MACE-MPA-0 (machine-learned potential) gives Zn5MnSe2Te4 [Cm, No. 8] a volume per atom of 28 Å^3/atom.
GGA-PBE gives ZrNb5 [P2/m] (+0.75% uniaxial strain along [010]) a D(E) averaged from about 0.2 eV below to about 0.2 eV above E_F of 1.508 states/eV per atom, a strain energy of 0.149 meV/atom and an applied uniaxial stress (σ > 0 for tension) of 0.364 GPa.
PET-OMAD-S (machine-learned potential) gives W4Nb [R-3m, No. 166] a C44 of 103.8 GPa, a Poisson's ratio (Voigt–Reuss–Hill average) of 0.328, a v_L (polycrystal) of 4.844 km/s, a transverse acoustic velocity v_T in polycrystalline form of 2.453 km/s and a θ_D from elastic constants of 324.7 K.
GGA-PBE gives PdNiSi2 [Pmn21] (+3% uniaxial strain along [001], other dimensions held) a calculated energy gap of 0.0 eV.
DFT-LDA predicts that tetragonal FeTe [P4/nmm] has a total magnetic moment per atom of 1.0 Bohr magnetons per atom.
PET-MAD-S 1.6+D3(BJ) (machine-learned potential) gives ordered PbHf0.5Ti0.5O3 [Fm-3m, No. 225] (-0.75% biaxial strain in the (001) plane) a volume per atom of 13 Å^3/atom.
r²SCAN predicts that ordered Ca0.5Sr0.5ZrO3 [P4/mmm, No. 123] has a crystal density of 4.788 g cm⁻³, an average distance from each atom to its closest neighbor of 2.230 Å, a lattice parameter a of 4.130 Å, a length of lattice vector c of 8.258 Å and a mean distance d_avg of the 12 nearest atoms from the Ca site of 2.904 Å.
optB88-vdW gives Ta2Nb2CN3 [I4/mmm, No. 139] (+3% biaxial strain in the (001) plane) a D(E) averaged from about 0.2 eV below to about 0.2 eV above E_F of 0.493 states/eV per atom.